Computed values

Within LDA, Hg$_3$Cd$_2$S$_3$Se$_2$ (space group R3m, no. 160) is found to have a theoretical energy gap of 0.00 eV.
GaHgHf (space group P-6m2, no. 187) was studied in SCAN, where its theoretical energy gap equals 0.00 eV.
Within r²SCANh, TiHfO$_4$ (space group P2$_1$/c, no. 14) ([100] axis strained uniaxially by -1%) is found to have a theoretical energy gap of 3.47 eV. Experimentally, TiHfO4 (orthorhombic, Pbcn) has an optical gap of 3.42 eV (film, annealed, indirect allowed transition, XPS Hf:Ti 0.38:0.62, optical absorption).
W$_4$Se$_5$Te$_3$ (space group Cm, no. 8) was studied in rev-vdW-DF2, where its theoretical energy gap equals 0.75 eV.
MoWSSe$_3$ (space group P3m1, no. 156) was studied in PBE, where its theoretical energy gap equals 0.69 eV.
LiBSiS$_4$ (space group I-4, no. 82) was studied in PBE0@PBE, where its theoretical energy gap equals 4.66 eV.
Within PBE, BaInBi (space group I41md) is found to have a theoretical energy gap of 0.00 eV.
Ti$_2$Si$_3$C$_5$ (space group P3m1, no. 156) ([0001] axis strained uniaxially by -0.5%) was studied in HSE06 (remark: doubtful: the step to a band edge, which was taken from another method's bands, may not hold here), where its theoretical energy gap equals 2.02 eV.
Within r2SCAN, TaLiO$_3$ (space group Cmcm, no. 63) (biaxially strained by -3% in the (100) plane) is found to have a theoretical energy gap of 4.29 eV. When unstrained TaLiO3 (R3c) is measured, the band gap is 4.7 eV.
A two-dimensional crystal of WVS4 (tungsten vanadium sulfide) was studied in LDA, where its theoretical energy gap equals 0.00 eV.
W$_2$ZnCdO$_8$ (space group P2, no. 3) (biaxially strained by -2% in the (001) plane) was studied in PBE0@PBE, where its theoretical energy gap equals 5.39 eV.
Within HSE06@PBE, a 2D sheet of Sb$_2$Te$_3$ (-0.8% uniaxial strain along the shortest lattice vector) is found to have a theoretical energy gap of 1.04 eV.